formula & space group & case & theory & remark & result \\
\hline
W & Im-3m, no. 229 & molybdenum atoms randomly occupying tungsten lattice sites, 25.0 for every 100 atomic sites of the perfect crystal & r2SCAN on PBEsol geometries & - & density of states at the Fermi level 0.45 states/(eV atom) \\
CoAl intermetallic & Pm-3m, no. 221 & randomly distributed Al vacancies, 2.8 per 100 lattice sites, i.e. 6% of the Al sublattice, ferromagnetic initialization & LDA on PBEsol geometries & - & density of states at the Fermi level 0.29 states/(eV atom) \\
ZrN & Fm-3m & randomly placed Mo atoms on Zr sites, 2.9 per 100 lattice sites, or 6% of the Zr sites & r2SCAN on PBEsol geometries & - & density of states at the Fermi level 0.31 states/(eV atom) \\
molybdenum phosphide (MoP) & P-6m2, no. 187 & suspended (11-20)-oriented film, 0.65 nm in thickness,, 4 atomic planes, ordered array of 5.6 O adatoms per nm² on the upper surface & r2SCAN meta-GGA & a lower magnetic state may have been missed; magnetic here, unlike the bulk, perhaps spuriously; functionals differ widely on its moments; another spin state competes & density of states at the Fermi energy per conductor atom 0.304 states/(eV atom) \\
Al & Fm-3m, no. 225 & tungsten atoms randomly occupying aluminum lattice sites, 5.8 for every 100 atomic sites of the perfect crystal & DFT (PBEsol) & - & density of states at the Fermi level 0.41 states/(eV atom) \\
WSi2 & I4/mmm & free-standing 1.14 nm thick (110) film, 5 atomic layers, with 5.6 H atoms/nm² adsorbed in an ordered layer on the top face & r2SCAN meta-GGA & - & density of states at the Fermi energy per conductor atom 0.338 states/(eV atom) \\
titanium silicide (TiSi2) & Fddd, no. 70 & suspended (001)-oriented film, 2.98 nm in thickness,, cell axes a, b, c in order of increasing length, atomic layers: 14, adsorbate: ordered atomic F on the top side, areal density: 5.1 atoms/nm² & r2SCAN meta-GGA & - & density of states at the Fermi energy per conductor atom 0.371 states/(eV atom) \\
ruthenium silicide (Ru2Si) & Pnma, no. 62 & isolated [100] nanowire with a diameter of 0.61 nm, made, Ru8Si4 per period, 12 atoms in total & r2SCAN meta-GGA & magnetic here, unlike the bulk, perhaps spuriously; functionals differ widely on its moments & broadened density of states at the Fermi level (E_F in the band gap) 0.230 states/(eV atom) \\
Al3Zr intermetallic & I4/mmm, no. 139 & suspended (101)-oriented film, 1.22 nm in thickness,, D0_23 structure, 25-layer slab, both surfaces Al-terminated, cut plane 0.49 Å above the next Al layer & PBEsol on rescaled r2SCAN geometries & - & density of states at the Fermi level 0.677 states/(eV atom) \\
Cu & Fm-3m, no. 225 & iridium atoms randomly occupying copper lattice sites, 12.0 for every 100 atomic sites of the perfect crystal & DFT (PBEsol) & - & density of states at the Fermi level 0.42 states/(eV atom) \\
amorphous-phase Al3V & - & melt-quenched, spin-polarised run started ferromagnetic & DFT (PBEsol) & a learned potential made the glass & density of states at the Fermi level 0.58 states/(eV atom); excess energy over the I4/mmm crystal 0.239 eV/atom \\
Os2Al3 intermetallic & I4/mmm, no. 139 & suspended (001)-oriented film, 0.71 nm in thickness,, 5 atomic layers thick, Al surface and Os subsurface layers on each side, 1.26 Å apart before relaxation & RPBE on rescaled r2SCAN geometries & - & density of states at the Fermi level 0.225 states/(eV atom) \\
amorphous-phase Ni54Al36C10 & - & amorphized by a melt-quench cycle & DFT (PBEsol) & some light atoms bonded to each other; not fully relaxed; a learned potential made the glass & density of states at the Fermi level 0.41 states/(eV atom) \\
Rh & Fm-3m, no. 225 & germanium atoms randomly occupying rhodium lattice sites, 5.8 for every 100 atomic sites of the perfect crystal & LDA on PBEsol geometries & - & density of states at the Fermi level 1.2 states/(eV atom) \\
Ir & Fm-3m & randomly placed Pd atoms on Ir sites, 12.0 per 100 lattice sites & LDA on PBEsol geometries & - & density of states at the Fermi level 0.99 states/(eV atom) \\
NbP & I41md & free-standing 0.67 nm thick (100) film, 4 atomic layers, with 2.6 H atoms/nm² adsorbed in an ordered layer on the top face & PBEsol + non-self-consistent spin-orbit coupling on rescaled r2SCAN geometries & - & density of states at the Fermi energy per conductor atom 0.660 states/(eV atom) \\
Mo3Al & Pm-3n & free-standing 0.64 nm diameter [110] nanowire, 15 atoms per repeat, as Al4Mo11 & RPBE on rescaled r2SCAN geometries & - & density of states at the Fermi level 0.825 states/(eV atom) \\
Pd2Al3 & P-3m1 & free-standing 0.98 nm diameter [2-1-10] nanowire, 20 atoms per repeat, as Al12Pd8 & PBEsol on rescaled r2SCAN geometries & - & density of states at the Fermi level 0.326 states/(eV atom) \\
Al2Ti intermetallic & Cmmm, no. 65 & titanium atoms randomly occupying aluminum lattice sites, 6.2 per 100 lattice sites, i.e. 9% of the Al sublattice, ferromagnetic initialization & r2SCAN on PBEsol geometries & this functional tends to overestimate metals' moments; relaxed without spin & density of states at the Fermi level 0.54 states/(eV atom) \\
Ta & Im-3m, no. 229 & argon atoms randomly occupying tantalum lattice sites, 6.0 for every 100 atomic sites of the perfect crystal & r2SCAN on PBEsol geometries & many defects may have changed form on relaxing & density of states at the Fermi level 1.0 states/(eV atom) \\
CoSi & P213 & free-standing 0.62 nm thick (110) film, 12 atomic layers, both faces Si-terminated and cut 0.58 Å above the next Co/Si layer, with 3.7 N atoms/nm² adsorbed in an ordered layer on the top face & RPBE on rescaled r2SCAN geometries & functionals differ widely on its moments & density of states at the Fermi energy per conductor atom 0.553 states/(eV atom) \\
osmium silicide (OsSi) & Pm-3m, no. 221 & isolated [111] nanowire with a diameter of 0.44 nm, made, Os3Si3 per period, 6 atoms in total & r2SCAN meta-GGA & magnetic here, unlike the bulk, perhaps spuriously & density of states at the Fermi level 0.490 states/(eV atom) \\
Mo & Im-3m, no. 229 & iodine atoms randomly occupying molybdenum lattice sites, 6.0 for every 100 atomic sites of the perfect crystal & r2SCAN on PBEsol geometries & - & density of states at the Fermi level 0.59 states/(eV atom) \\
hafnium silicide (HfSi2) & Cmcm, no. 63 & suspended (110)-oriented film, 0.47 nm in thickness,, atomic layers: 8, termination: Si on both faces, as-cut spacing to next Si layer: 0.38 Å & PBEsol on rescaled r2SCAN geometries & - & density of states at the Fermi level 0.524 states/(eV atom) \\